First-principles data

Task: estimate the r2SCAN result for Mg₅NiPt₄ intermetallic (P4/mmm).
Answer: colour CIELAB (L*) 82, colour CIELAB (a*) 2, colour CIELAB (b*) 1 and colour CIELAB (C*) 2

Task: estimate the r2SCAN result for Ba₂CuZnSn₂ intermetallic (P6̄m2).
Answer: colour CIELAB (L*) 70, colour CIELAB (a*) 15, colour CIELAB (b*) 17 and colour CIELAB (C*) 23

Task: estimate the r2SCAN result for Mg3PdAl3Si2 (P-62m).
Answer: colour CIELAB (L*) 80, colour CIELAB (a*) 8, colour CIELAB (b*) 0.00 and colour CIELAB (C*) 8

Q: What does r2SCAN give for YCuAl3 (Pnma)?
A: The colour CIELAB (L*) is 82, the colour CIELAB (a*) is 0.00, the colour CIELAB (b*) is 0.00 and the colour CIELAB (C*) is 0.00.

Q: What does r2SCAN give for PuZn₂ intermetallic (Fd3̄m)?
A: The colour CIELAB (L*) is 84, the colour CIELAB (a*) is 2, the colour CIELAB (b*) is 7 and the colour CIELAB (C*) is 7.

Q: What does r2SCAN give for Ag₂Au₄Zn₃ intermetallic (C2/m)?
A: The colour CIELAB (L*) is 89, the colour CIELAB (a*) is 3, the colour CIELAB (b*) is 9 and the colour CIELAB (C*) is 10.

Q: What does r2SCAN give for the barium indium germanide BaIn₃Ge (I4mm)?
A: The colour CIELAB (L*) is 83, the colour CIELAB (a*) is -1, the colour CIELAB (b*) is 0.00 and the colour CIELAB (C*) is 2.

Task: estimate the r2SCAN result for V6SnSi (Pm-3).
Answer: colour CIELAB (L*) 80, colour CIELAB (a*) 3, colour CIELAB (b*) 1 and colour CIELAB (C*) 3

Task: estimate the r2SCAN result for La₃YAg₄ intermetallic (P4/mmm).
Answer: colour CIELAB (L*) 74, colour CIELAB (a*) -1, colour CIELAB (b*) 1 and colour CIELAB (C*) 2

Task: estimate the r2SCAN result for HfZrRh₂Cu₂In₂ (P4̄m2).
Answer: colour CIELAB (L*) 71, colour CIELAB (a*) -5, colour CIELAB (b*) -10 and colour CIELAB (C*) 11

Task: estimate the r2SCAN+rVV10 result for the zinc antimonide ZnSb (P1̄).
Answer: colour CIELAB (L*) 74, colour CIELAB (a*) 0.00, colour CIELAB (b*) -3 and colour CIELAB (C*) 3

Q: What does r2SCAN give for BaAg₆Sn₄ intermetallic (P6̄m2)?
A: The colour CIELAB (L*) is 82, the colour CIELAB (a*) is 3, the colour CIELAB (b*) is 5 and the colour CIELAB (C*) is 6.

Task: estimate the r2SCAN result for the zirconium antimonide Zr₁₁Sb₁₈ (I4̄2d).
Answer: colour CIELAB (L*) 75, colour CIELAB (a*) -1, colour CIELAB (b*) -1 and colour CIELAB (C*) 1

Q: What does r2SCAN give for WCrMnGa intermetallic (F4̄3m)?
A: The colour CIELAB (L*) is 80, the colour CIELAB (a*) is -2, the colour CIELAB (b*) is -4 and the colour CIELAB (C*) is 4.

Q: What does r2SCAN give for Ru₂HfIn intermetallic (P4/mmm)?
A: The colour CIELAB (L*) is 75, the colour CIELAB (a*) is -3, the colour CIELAB (b*) is 2 and the colour CIELAB (C*) is 4.

Task: estimate the r2SCAN result for VNiRuRh intermetallic (Pmmm).
Answer: colour CIELAB (L*) 88, colour CIELAB (a*) 0.00, colour CIELAB (b*) 1 and colour CIELAB (C*) 1

Task: estimate the r2SCAN result for RuPdZnSn (Pmmm).
Answer: colour CIELAB (L*) 72, colour CIELAB (a*) 3, colour CIELAB (b*) -1 and colour CIELAB (C*) 3

Task: estimate the r2SCAN result for ScPt₉In₂ intermetallic (P4/mmm).
Answer: colour CIELAB (L*) 84, colour CIELAB (a*) -1, colour CIELAB (b*) -2 and colour CIELAB (C*) 2

Task: estimate the r2SCAN result for Pd₇Pt₂Ga₂ intermetallic (Imm2).
Answer: colour CIELAB (L*) 84, colour CIELAB (a*) 1, colour CIELAB (b*) 5 and colour CIELAB (C*) 5

Task: estimate the r2SCAN result for the lanthanum silicide La₃Si₂ (Immm).
Answer: colour CIELAB (L*) 75, colour CIELAB (a*) 2, colour CIELAB (b*) 3 and colour CIELAB (C*) 3

Q: What does r2SCAN give for ZrRuSn intermetallic (P6̄2m)?
A: The colour CIELAB (L*) is 78, the colour CIELAB (a*) is 0.00, the colour CIELAB (b*) is 0.00 and the colour CIELAB (C*) is 1.

Task: estimate the r2SCAN result for the hafnium zirconium germanide Hf₃Zr₂Ge₃ (P6₃/mcm).
Answer: colour CIELAB (L*) 77, colour CIELAB (a*) 0.00, colour CIELAB (b*) 3 and colour CIELAB (C*) 3

Task: estimate the r2SCAN result for the zirconium gallium nitride Zr₂GaN (R3m).
Answer: colour CIELAB (L*) 76, colour CIELAB (a*) -1, colour CIELAB (b*) 1 and colour CIELAB (C*) 1

Q: What does r2SCAN give for Ba₃Pd₆In₅ intermetallic (Immm)?
A: The colour CIELAB (L*) is 77, the colour CIELAB (a*) is 1, the colour CIELAB (b*) is 3 and the colour CIELAB (C*) is 3.

Task: estimate the r2SCAN result for GdAl2Si2 (P-3m1).
Answer: colour CIELAB (L*) 74, colour CIELAB (a*) 1, colour CIELAB (b*) -2 and colour CIELAB (C*) 3

Q: What does r2SCAN give for Sc₆SbAs₂Te₃ (C2/m)?
A: The colour CIELAB (L*) is 64, the colour CIELAB (a*) is 0.00, the colour CIELAB (b*) is -1 and the colour CIELAB (C*) is 1.

Task: estimate the r2SCAN result for Y₃RuAg intermetallic (C2/m).
Answer: colour CIELAB (L*) 76, colour CIELAB (a*) 1, colour CIELAB (b*) 0.00 and colour CIELAB (C*) 1

Task: estimate the r2SCAN+rVV10 result for the palladium tin telluride PdSnTe₃ (P2₁/m).
Answer: colour CIELAB (L*) 80, colour CIELAB (a*) 0.00, colour CIELAB (b*) 6 and colour CIELAB (C*) 6

Q: What does r2SCAN give for the hafnium tin antimonide HfSnSb (P4/nmm)?
A: The colour CIELAB (L*) is 74, the colour CIELAB (a*) is 0.00, the colour CIELAB (b*) is -3 and the colour CIELAB (C*) is 3.

Task: estimate the r2SCAN result for Y₃Pt₅ intermetallic (Cmmm).
Answer: colour CIELAB (L*) 79, colour CIELAB (a*) 1, colour CIELAB (b*) 7 and colour CIELAB (C*) 7

Task: estimate the r2SCAN result for Sc4PdPt5 (C2/m).
Answer: colour CIELAB (L*) 77, colour CIELAB (a*) -2, colour CIELAB (b*) 3 and colour CIELAB (C*) 4

Task: estimate the r2SCAN result for the hafnium zirconium silicide Hf₂ZrSi (Cmcm).
Answer: colour CIELAB (L*) 77, colour CIELAB (a*) 4, colour CIELAB (b*) 3 and colour CIELAB (C*) 5